When Al3AsP2 (P3m1, No. 156) (-1% uniaxial strain parallel to [0001]) is calculated with PBE+D3(BJ), the E_strained − E_unstrained is 0.964 meV per atom and the uniaxial tensile stress (negative in compression) is -1.463 GPa.

When SeTe2Zn3 (Cmc21, No. 36) (+4.5% biaxial strain parallel to (001), zero out-of-plane strain) is calculated with GGA-PBE (remark: doubtful), the E_strained − E_unstrained is 33.34 meV per atom.